Simulation summary

When a vacuum-separated Hf0.5Zr0.5O2 (100) slab containing 6 cation planes and constructed from the non-centrosymmetric orthorhombic structure (space group Pca2_1) (polarization on c, alternating Hf and Zr layers, (1×2) cell, bare surfaces, 2 Nd-for-Hf substitution and 1 O vacancy per 51 Å² cell, dopants in the middle layers) is calculated with r2SCAN+rVV10 (remark: not checked against measurements; the doped film is only metastable), the mean Nd ECoN is 7.3, the mean distance from Nd to its bonded neighbours is 2.391 Å, the average Bader effective charge of Nd is 2.15 e, the shortest Nd–Nd distance is 5.05 Å, the separation of the closest Nd–V_O pair is 1.98 Å and the mean bond-vector change far from the dopant atoms is 0.09 Å.